Calculated properties

At the MACE-MPA-0 (machine-learned potential) level, Bi1 I1 Li2 O6 (Fm-3m, no. 225) shows a min. optical phonon freq. at Γ (imag. as negative) of -226.6 cm⁻¹.
According to HSE12, η-Ti3N2 (R-3m) (at 20 GPa) has a min. optical phonon freq. at Γ (imag. as negative) of 185.3 cm⁻¹.
According to DFT-PBEsol, As1 Au1 Sb1 (P3m1, no. 156) has a min. optical phonon freq. at Γ (imag. as negative) of 81.96 cm⁻¹.
According to DFT-r2SCAN, Ba1 Cr1 F6 (R-3m, no. 166) (at 12 GPa) (remark: doubtful: the run may have ended in a false, metastable or unconverged electronic or spin state) has a min. optical phonon freq. at Γ (imag. as negative) of -682.1 cm⁻¹.
According to PET-OMAD-S (machine-learned potential), BaLuAgSe3 (Cmcm) has a min. optical phonon freq. at Γ (imag. as negative) of 35.54 cm⁻¹.
At the DFT-HSE06 level, 211 MAX phase V2AlC (-3% uniaxial strain along [11-20]) shows a min. optical phonon freq. at Γ (imag. as negative) of 114.2 cm⁻¹.
At the DFT-HSE06 level, Hf2Mo3Pt (R-3m) shows a min. optical phonon freq. at Γ (imag. as negative) of 83.96 cm⁻¹.
According to DFT-PBEsol, Al1 As1 Ga1 Sb1 (Pmm2, no. 25) (at 1.5 GPa) has a min. optical phonon freq. at Γ (imag. as negative) of 58.01 cm⁻¹, an orientation-averaged phonon thermal conductivity at room temperature of 28.44 W/(m·K) and an orientation-averaged phonon thermal conductivity at room temperature for isotopically pure material of 28.87 W/(m·K).
According to DFT-r2SCAN, CsNa2RhCl6 (R-3) (at 8 GPa) has a min. optical phonon freq. at Γ (imag. as negative) of 59.99 cm⁻¹, an average ε_∞ of 3.429, a direction-averaged n(0) of 1.852 and a birefringence (n_e − n_o) of -0.064.
At the PET-OMat-S (machine-learned potential) level, LaYAgZn (F-43m) shows a min. optical phonon freq. at Γ (imag. as negative) of 77.00 cm⁻¹.
According to DFT-HSE06, Bi1 Cd2 O6 Sb1 (R-3, no. 148) has a min. optical phonon freq. at Γ (imag. as negative) of 66.39 cm⁻¹.
According to r²SCAN+D4, BiGaO3 (Pcca) (+1.2% uniaxial strain along [001]) has a min. optical phonon freq. at Γ (imag. as negative) of 15.40 cm⁻¹, an average ε_∞ of 4.770 and a direction-averaged n(0) of 2.184.
According to DFT-r2SCAN, cubic antiperovskite Sr3PbO (+2% biaxial strain in the (110) plane) has a min. optical phonon freq. at Γ (imag. as negative) of 56.58 cm⁻¹.
According to DFT-PBEsol, Ba2AuO2Cl (R-3m) has a min. optical phonon freq. at Γ (imag. as negative) of 42.77 cm⁻¹, an average ε_∞ of 3.795, a direction-averaged n(0) of 1.948 and a birefringence (n_e − n_o) of -0.018.
At the DFT-PBEsol level, Pd3 Pt5 (R-3m, no. 166) shows a min. optical phonon freq. at Γ (imag. as negative) of 98.03 cm⁻¹, a 300 K lattice-scattering resistivity in the basal plane of 9.566 uOhm cm, a phonon-limited resistivity along the c axis at room temperature of 9.938 uOhm cm, an electron-phonon mass enhancement parameter λ of 0.404 and an electron mean free path at room temperature of 5.783 nm.
At the DFT-r2SCAN level, BaSrCaFeSe6 (F-43m) shows a min. optical phonon freq. at Γ (imag. as negative) of -51.66 cm⁻¹.